Simulation summary

Ge₃S₈Si(100) [I4̄] by r²SCAN+rVV10 → surface energy per unit area 0.6 J m-2
GaMg₂Zn₃(101̄1) [P6₃/mmc] by r2SCAN → surface energy per unit area 0.8 J m-2